Computed values

Formula, Symmetry, Functional, Result
ZrTa2Mn9 intermetallic, R-3m, r2SCAN, calculated band gap with spin-orbit coupling 0.00 eV
Y4MgRh3O12, P-1, r2SCAN, mean Bader basin volume (Y) 11.9 Å³; mean Bader basin volume (Mg) 4.3 Å³; mean Bader basin volume (Rh) 11.3 Å³; mean Bader basin volume (O) 11.8 Å³